Calculated properties

Task: estimate the PBEsol+DMFT result for the (110) surface of Ti3In (space group Fm-3m) (9.3 Å film) (remark: doubtful: the cells may differ in a second way, such as a distortion that only some of them made, so their differences needn't come from the stated change).
Answer: quasiparticle mass enhancement 1/Z 1.531

Q: What does PBEsol+DMFT give for the AuNi2Zn (100) surface (space group Pmmn) (8.5 Å film) (remark: doubtful: the cells may differ in a second way, such as a distortion that only some of them made, so their differences needn't come from the stated change)?
A: The quasiparticle mass enhancement 1/Z is 2.163.

Task: estimate the PBEsol+DMFT result for the (001) surface of Pd8InGa2 (space group Immm) (12.1 Å film) (remark: doubtful: differences from other cells or methods may come from unequal k-meshes, smearings or other settings).
Answer: quasiparticle mass enhancement 1/Z 1.022